With RPBE, we obtain for interstitial O at the coincidence interface of B20 CoSi(001) with O-terminated α-quartz SiO2(0001) (one solute atom per 1.54 nm², matched at 8:7 surface cells, rotated by 0°, SiO2 strained by 2.9% and 1.8%) (remark: not checked against measurements; an idealized interface, with no sites tried inside the SiO2; the partner has distorted; the host has moments that may be an artifact; the interface was relaxed in a higher electronic state) a segregation energy from an interstitial site in bulk CoSi (negative if bound) (most stable site) of -3.74 eV.
With r²SCAN, we obtain for interstitial B segregated to the B20 CoSi(001)/TiN(111) interface with Ti termination of the TiN (most stable interstitial site, one solute atom per 1.15 nm², matched at 6:15 surface cells, rotated by 0°, TiN strained by 1.5% and -2.4%) (remark: not checked against measurements; an idealized interface, with no sites tried inside the TiN; the host has moments that may be an artifact; the interface was relaxed in a higher electronic state) a segregation energy from an interstitial site in bulk CoSi (negative if bound) of -2.90 eV.